Within DFT-LDA, SnCdNaKS4 (space group I-4, #82) is found to have a mean electron mass of 0.26 electron masses.
Within BEEF-vdW, YCuSi (yttrium copper silicide) (space group P4/nmm, #129) is found to have an energy of formation of -0.6 eV per atom.